Simulation summary

In4Ga2As5Sb (space group P3m1) by PBE+D3(BJ) (remark: doubtful: it includes the strain energy of another functional's geometry) -> formation energy from the elements -0.2 eV atom⁻¹
YCI (space group C2/m), 2D sheet, 1L nanosheet by rev-vdW-DF2 -> formation energy from the elements -1.1 eV atom⁻¹
WMoGeSi3 (space group P4mm) by PW91 (remark: doubtful: it includes the strain energy of another functional's geometry) -> formation energy from the elements -0.3 eV atom⁻¹
ordered Ta0.5Nb0.5C (space group C2/m) by GGA-PBE -> formation energy from the elements -0.7 eV atom⁻¹
MgZrTiO5 (space group Amm2) by SevenNet-0 (machine-learned potential) -> formation energy from the elements -3.1 eV atom⁻¹
Ge10SiCP12, 2D sheet by SevenNet-l3i5 (machine-learned potential) -> formation energy from the elements 0.0 eV atom⁻¹
Ti6V3WSi6 (space group P312) by GGA-PBE -> formation energy from the elements -0.7 eV atom⁻¹
LiCu2Cd (space group P6_3/mmc) by GGA-PBEsol -> formation energy from the elements 0.0 eV atom⁻¹
CoPtSi2 (space group P2_1) by GGA-PBE (remark: doubtful: it includes the strain energy of another functional's geometry) -> formation energy from the elements -0.4 eV atom⁻¹
ZrSnS2Se2 (space group P2/m), sheet, 1 layer by LDA -> formation energy from the elements -0.9 eV atom⁻¹
MoSi2-type AlAu2 (space group I4/mmm) by PET-OMAD-S (machine-learned potential) -> formation energy from the elements -0.3 eV atom⁻¹ [experimental value: AlAu2 (γ): formation enthalpy = -104.7 kJ/mol]
CsGeBr2Cl (space group Cm) by PET-OMat-S (machine-learned potential) -> formation energy from the elements -1.4 eV atom⁻¹